HSE06-D3(BJ)//r²SCAN+rVV10 run on α-cristobalite SiO2(101) with 4.9 single silanols per nm², reaction O-AlEt2* + H2 → O-AlHEt* + C2H6 (co-reactant's ligand exchange; following O-H* + AlEt3 → O-AlEt2* + C2H6; the grafted Al is bonded to one O and one OH of the surface), 1.63 nm² cell (remark: r2SCAN+rVV10 missed its lab check on barriers) finished: energy barrier relative to the adsorbed reactants = 1.58 eV, transition state energy E_TS referenced to the non-interacting reactants = 1.49 eV, ΔE‡_rev (adsorbed products → TS) = 1.45 eV
binary-encounter-Bethe (BEB) theory on G0W0 levels//ωB97X-D3(BJ) run on gaseous PdI2, name: palladium diiodide (remark: not checked against measurements) finished: peak electron-impact TICS = 17.2 Å², electron energy at which the ionization cross section peaks = 63 eV
HISS run on rutile titania, iron substitutional on titanium, μ_tot(q = +1) = 3 μB, μ_tot(q = 0) = 4 μB (remark: one charge is never the lowest (negative U); the spin is unsure; depends on the cell's size; from an extrapolated curve; such barriers missed their lab check, and real ones can be far lower) finished: classical thermal barrier for electron capture from the 1D configuration-coordinate model, starting charge state +1 = 1.18 eV, nonradiative electron capture barrier in the Marcus approximation, charge state +1 before capture = 1.24 eV
r²SCAN-D4/SMD//B3LYP-D4 run on aqueous cleavage of the Si-C bond of SiF3-CH2Cl (a cluster model of a low-k film, as made or after a plasma) by HF2⁻, plus 3 explicit H2O, etchant conc. 1 M, proceeding associatively (remark: this method missed its lab check; no saddle was found, so a constrained structure stands in for it) finished: ΔG of TS1 for Si-F bond formation at 25 °C with respect to the separate reactants = 26.0 kJ mol⁻¹